DFT results

We ran r2SCAN+rVV10 with HSE06 band edges on Fm-3m TiN(100) on Fm-3m NaBr(100) (remark: this method failed a lab check: a barrier's change between two metals on one substrate) and found that its electron barrier is 0.546 eV and its hole barrier is 4.79 eV.
When an I4/mcm CoSn2 (101)/I4/mmm Ba2ZrO4 (001) stack is calculated with r2SCAN+rVV10 with HSE06 band edges (remark: this method failed a lab check: a barrier's change between two metals on one substrate), the electron barrier is 1.66 eV and the hole barrier is 2.95 eV.
When a P6_3/mmc NbSe2 (0001)/Pnma TlF3 (010) stack is calculated with r2SCAN+rVV10 with HSE06 band edges (remark: this method failed a lab check: a barrier's change between two metals on one substrate), the electron barrier is -0.271 eV and the hole barrier is 3.51 eV.
We ran r2SCAN+rVV10 with HSE06 band edges on an Ir (001) coating on LiTaO3 (10−10) (lithium niobate structure) and found that its electron barrier is 1.85 eV.
We ran r2SCAN with HSE06 band edges on PtSi on Cd2SeTe(001) (remark: this method failed a lab check: a barrier's change between two contacts on one III–V crystal; this method failed a lab check: a barrier's change between two nitrides or other such compounds on Si or Ge) and found that its electron barrier is 0.0569 eV and its hole barrier is 1.04 eV.
We ran r2SCAN+rVV10 with HSE06 band edges on a P6_3/m Nb3Se4 (11-20)/P6_3/mmc InGaO3 (0001) stack (remark: this method failed a lab check: a barrier's change between two metals on one substrate) and found that its electron barrier is 0.169 eV and its hole barrier is 3.13 eV.
We ran r2SCAN+rVV10 with HSE06 band edges on a Pbam Y4C5 (110)/F-43m BeSe (110) stack (remark: this method failed a lab check: a barrier's change between two metals on one substrate) and found that its electron barrier is 1.27 eV and its hole barrier is 2.06 eV.
We ran r2SCAN with HSE06 band edges on V3Si/InGaAs2 (110) (remark: this method failed a lab check: a barrier's change between two contacts on one III–V crystal; this method failed a lab check: a barrier's change between two nitrides or other such compounds on Si or Ge) and found that its electron barrier is -0.140 eV and its hole barrier is 0.659 eV.
We ran r2SCAN+rVV10 with HSE06 band edges on a Ccce AuSn4 (001)/P-3m1 La2O3 (0001) stack (remark: this method failed a lab check: a barrier's change between two metals on one substrate) and found that its electron barrier is 2.39 eV and its hole barrier is 2.88 eV.
When an Ir (001) coating on ThO2 (111) (fluorite structure) is calculated with r2SCAN+rVV10 with HSE06 band edges, the electron barrier is 2.96 eV.
We ran r2SCAN+rVV10 with HSE06 band edges on a Fm-3m Al (111)/P-3m1 La2O2S (01-11) stack (remark: this method failed a lab check: a barrier's change between two metals on one substrate) and found that its electron barrier is 0.898 eV and its hole barrier is 3.19 eV.
When a Fm-3m Pt (111)/P6_3/mmc WSe2 (0001) stack is calculated with r2SCAN+rVV10 with HSE06 band edges (remark: this method failed a lab check: a barrier's change between two metals on one substrate), the electron barrier is 0.879 eV and the hole barrier is 0.537 eV.
We ran r2SCAN+rVV10 with HSE06 band edges on an Im-3m K (110)/Fm-3m CdF2 (110) stack, fit 2 (remark: this method failed a lab check: a barrier's change between two metals on one substrate) and found that its electron barrier is 0.151 eV and its hole barrier is 5.07 eV.
When a Rh (111) coating on MgAl2O4 (001) (spinel structure) is calculated with r2SCAN+rVV10 with HSE06 band edges, the electron barrier is 3.49 eV.
When P42/mnm RuO2(110) on P42/mnm SnO2(100) is calculated with r2SCAN+rVV10 with HSE06 band edges (remark: this method failed a lab check: a barrier's change between two metals on one substrate), the electron barrier is 0.529 eV and the hole barrier is 2.32 eV.
We ran r2SCAN+rVV10 with HSE06 band edges on a P-6m2 MoP (10-10)/Fm-3m NaF (100) stack (remark: this method failed a lab check: a barrier's change between two metals on one substrate) and found that its electron barrier is 5.73 eV and its hole barrier is 3.11 eV.
When P63/mmc AuSn(0001) on Fm-3m CdF2(111) is calculated with r2SCAN+rVV10 with HSE06 band edges (remark: this method failed a lab check: a barrier's change between two metals on one substrate), the electron barrier is 0.528 eV and the hole barrier is 4.70 eV.
When a P6_3/mmc Ti (0001)/P4/nmm NaMgAs (001) stack is calculated with r2SCAN+rVV10 with HSE06 band edges (remark: this method failed a lab check: a barrier's change between two metals on one substrate), the electron barrier is 0.160 eV and the hole barrier is 1.60 eV.
We ran r2SCAN+rVV10 with HSE06 band edges on a Fm-3m Co2MnSi (110)/Fm-3m CdF2 (110) stack, fit 2 (remark: this method failed a lab check: a barrier's change between two metals on one substrate) and found that its electron barrier is 0.993 eV and its hole barrier is 4.23 eV.
We ran r2SCAN+rVV10 with HSE06 band edges on the In (101)–monolayer MoS2 interface (remark: this method failed a lab check: a barrier's change between two contacts, against spectra) and found that its electron barrier is 0.260 eV and its hole barrier is 1.82 eV.
When Ni(001) on SnO2(100) (rutile structure) is calculated with r2SCAN+rVV10 with HSE06 band edges, the electron barrier is -0.285 eV.
We ran r2SCAN+rVV10 with HSE06 band edges on P63/mmc Mg(10-10) on R3m GeTe(11-20) (remark: this method failed a lab check: a barrier's change between two metals on one substrate) and found that its electron barrier is 0.477 eV.
When a Pbam Y4C5 (010)/Fd-3m C (111) stack is calculated with r2SCAN+rVV10 with HSE06 band edges (remark: this method failed a lab check: a barrier's change between two metals on one substrate), the electron barrier is 3.95 eV and the hole barrier is 1.35 eV.
When a Cmcm Pd3S (001)/Imma MgB7 (011) stack is calculated with r2SCAN+rVV10 with HSE06 band edges (remark: this method failed a lab check: a barrier's change between two metals on one substrate), the electron barrier is 1.26 eV and the hole barrier is 0.894 eV.
We ran r2SCAN with HSE06 band edges on TiSi2 on InAs(110) (remark: this method failed a lab check: a barrier's change between two contacts on one III–V crystal; this method failed a lab check: a barrier's change between two nitrides or other such compounds on Si or Ge) and found that its electron barrier is -0.401 eV and its hole barrier is 0.650 eV.
We ran r2SCAN with HSE06 band edges on Pt2Ge on BeTe(110) (remark: this method failed a lab check: a barrier's change between two contacts on one III–V crystal; this method failed a lab check: a barrier's change between two nitrides or other such compounds on Si or Ge) and found that its electron barrier is 1.75 eV and its hole barrier is 0.659 eV.
When P-3m1 TiSe2(0001) on Fm-3m BaTe(100) is calculated with r2SCAN+rVV10 with HSE06 band edges (remark: this method failed a lab check: a barrier's change between two metals on one substrate), the electron barrier is 1.92 eV and the hole barrier is 0.125 eV.
We ran r2SCAN+rVV10 with HSE06 band edges on a Fm-3m Cu (100)/R-3 CaSnF6 (01-12) stack, fit 3 (remark: this method failed a lab check: a barrier's change between two metals on one substrate) and found that its electron barrier is 1.07 eV and its hole barrier is 6.90 eV.
When a P6_3/mcm Mn5Ge3 (0001)/P-3m1 ZrS2 (0001) stack is calculated with r2SCAN+rVV10 with HSE06 band edges (remark: this method failed a lab check: a barrier's change between two metals on one substrate), the electron barrier is 0.232 eV and the hole barrier is 1.44 eV.
When Fm-3m Ag(100) on I-4 BPO4(100) is calculated with r2SCAN+rVV10 with HSE06 band edges (remark: this method failed a lab check: a barrier's change between two metals on one substrate), the electron barrier is 1.84 eV and the hole barrier is 7.79 eV.
When a P6_3/mmc Tl (10-10)/P6_3mc GaN (11-20) stack is calculated with r2SCAN+rVV10 with HSE06 band edges (remark: this method failed a lab check: a barrier's change between two metals on one substrate), the electron barrier is 1.12 eV and the hole barrier is 2.08 eV.
When a P6_3/mmc Ta2GaC (0001)/Pnnm InS (101) stack is calculated with r2SCAN+rVV10 with HSE06 band edges (remark: this method failed a lab check: a barrier's change between two metals on one substrate), the electron barrier is 0.590 eV and the hole barrier is 1.30 eV.